Computed values

* CH3CH* → CH3C* + H* on the Si-terminated TaSi2(10-12) surface: rev-vdW-DF2 (remark: this method missed its lab check) activation energy (Ea) relative to the adsorbed reactant state 0.43 eV
* BHCl(ads) → BH(ads) + Cl(ads) on the Co(0001) surface: optB88-vdW//rev-vdW-DF2 (remark: the same calculation in rev-vdW-DF2 missed its lab check) activation energy (Ea) relative to the adsorbed reactant state 0.43 eV
* the reaction CHOH* → COH* + H* on Al-terminated γ-TiAl(110): RPBE//rev-vdW-DF2 activation energy (Ea) relative to the adsorbed reactant state 0.31 eV
* *Mo((CH3)3CN)2 → *Mo((CH3)3CN) + *(CH3)3CN over Mo(110): r2SCAN+rVV10//rev-vdW-DF2 (remark: the same calculation in rev-vdW-DF2 missed its lab check; a ligand is bound by another atom than usual; the saddle is mainly another motion than the bond's breaking) activation energy (Ea) relative to the adsorbed reactant state 0.53 eV
* surface reaction CH3Cl(a) → CH3(a) + Cl(a) on the Si termination of TiSi(210) (unit cell axes b < c < a): rev-vdW-DF2 (remark: this method missed its lab check) activation energy (Ea) relative to the adsorbed reactant state 0.99 eV, TS energy vs. gas-phase reactant 0.26 eV
* MoO(NH3)(OH)* dissociation to MoO(NH2)(OH)* and H* on the Mo/N termination of β-Mo2N(001): RPBE//rev-vdW-DF2 (remark: the barrier may be too low, as DFT didn't follow the whole path) activation energy (Ea) relative to the adsorbed reactant state 1.14 eV
* the reaction Al(Me-amd)(CH3)2* → Al(Me-amd)(CH3)* + CH3* on Al/Rh-terminated RhAl(110), Me-amd: N,N'-dimethylacetamidinate: r2SCAN+rVV10//rev-vdW-DF2 (remark: the same calculation in rev-vdW-DF2 missed its lab check) activation energy (Ea) relative to the adsorbed reactant state 0.13 eV, TS energy vs. gas-phase reactant -1.76 eV
* SiClCH2CHCH2* → SiCH2CHCH2* + Cl* on the Si-terminated NiSi2(111) surface: rev-vdW-DF2 (remark: this method missed its lab check) activation energy (Ea) relative to the adsorbed reactant state 0.57 eV
* BNB(ads) → BN(ads) + B(ads) on the Ru(10-15) surface: RPBE//rev-vdW-DF2 activation energy (Ea) relative to the adsorbed reactant state 1.21 eV
* SiH3F(ads) → SiH3(ads) + F(ads) on the Ir(211) surface: rev-vdW-DF2 (remark: this method missed its lab check; the path may rise further; it probably has a faster way to split; only an estimate, as no saddle converged; a reactant or product has no intact minimum; further bonds break past the saddle) activation energy (Ea) relative to the adsorbed reactant state 0.16 eV, TS energy vs. gas-phase reactant -0.17 eV
* the reaction SiH2N(C(CH3)(NCH3))(CH3)* → Me-amd* + SiH2* on Ni(111), Me-amd: N,N'-dimethylacetamidinate: optB88-vdW//rev-vdW-DF2 (remark: the same calculation in rev-vdW-DF2 missed its lab check) activation energy (Ea) relative to the adsorbed reactant state 0.33 eV
* the reaction TiF3* → TiF2* + F* on Si-terminated C54-TiSi2(111): r2SCAN+rVV10//rev-vdW-DF2 (remark: the same calculation in rev-vdW-DF2 missed its lab check; the saddle has no imaginary mode on a rigid slab) activation energy (Ea) relative to the adsorbed reactant state 0.60 eV